First-principles data

monoclinic Mo1 O5 Tl4 (P2₁, no. 4), species: CO2 O2 by r2SCAN → energy released on CO₂ uptake 1.48 eV per molecule, first-step CO₂ uptake by mass 4.4 %, energy released on O₂ uptake 2.22 eV per molecule, first-step O₂ uptake by mass 0.8 %